{"formula": "NiZn2F6", "sg": "C2/m, monoclinic", "xc": "r²SCAN+U", "average on-site plus induced spin moment μs per Ni [μ_B]": 2}
{"formula": "V4O7", "sg": "P-1, triclinic", "xc": "r²SCAN+U", "electron band mass [mₑ]": 3.10}